First-principles data

According to G0W0@ωB97X-D3(BJ)//ωB97X-D3(BJ), gaseous TeO2Br2 (name: dibromodioxotellurium) (remark: not checked against measurements) has an ionisation energy of occupied level 14, counted from the highest, degenerate levels grouped of 29.2 eV and an ionisation energy of occupied level 15, counted from the highest, degenerate levels grouped of 30.7 eV.